Calculated properties

AuPbBi (space group F$\bar{4}$3m, #216) by PBEsol -> density ρ 12.21 g cm⁻³, density of states at the Fermi energy 0.37 per eV per atom